First-principles data

formula  symmetry  case  functional  remark  result  observed
LuScMn2Ru2Si4  C222  -  PET-OMat-S (machine-learned potential)  -  V/N 16 Å3/atom  -
Au-Cu-Al compound AuCu₃Al₂  I4₁/amd  (001)-oriented surface, 17.2 Å thick film  HSE12s  -  work function Φ 4.5 eV  -
yttrium scandium germanide YScGe₄  P2/c  -  HSE06  doubtful: the cell and its end members may not have kept one structure  enthalpy of mixing ΔH_mix from the I41/amd end members YGe₂ and ScGe₂ 18.00 meV/atom  -
magnesium rhodium cobalt boride Mg₂Rh₅CoB₂  P4/mbm  -  r2SCAN  -  density of states within about 0.4 eV of the Fermi energy 0.404 states/eV per atom; DOS spin polarization near E_F -22.67 %; maximum atom-resolved spin moment 2.324 μB  -
MgSO4  I41/amd  (110) surface, 11.6 Å film  LDA  -  conduction band minimum below the vacuum level 3.1 eV  -
cubic SrTiO₃  Pm-3m  Pt incorporated on the Ti sublattice, 1 of 8 replaced  LDA+U  -  computed largest spacing between adjacent energy levels near the Fermi level 1.784 eV; computed energy separation between the highest filled and lowest empty states 1.784 eV  undoped SrTiO3 (Pm-3m): band gap 3.2 eV (298 K)
BaCu6As2  P4/mmm  -  MS-B86bl  -  density of states within about 0.4 eV of the Fermi energy 0.306 states/eV per atom  -
YbCuBi  P63mc  (10-10) surface, 15.9 Å film  rev-vdW-DF2  doubtful: it includes the strain energy of another functional's geometry  specific surface energy 1.1 J/m^2  -